According to HSE06 on r2SCAN geometries, an O vacancy (charge +1; the missing O was bonded to 2 In, 1 Ga and 1 Zn; nearest metals Ga at 2.1 Å, In at 2.1 Å, Zn at 2.6 Å, In at 2.6 Å and Zn at 3.5 Å) in amorphous InGaZnO₄ with a low mass density of 4.75 g cm⁻³ (remark: not checked against measurements; a learned potential made the glass; this form is never the stable one in HSE06) has a standard deviation of the whole ESR pattern from In, Ga and H hyperfine splittings of 231.2 mT, a standard deviation of the whole ESR pattern from In, Ga and H hyperfine splittings (without the nucleus that adds most) of 30.5 mT and a participation ratio of the spin (as a share of a cell of about 170 atoms) of 0.056.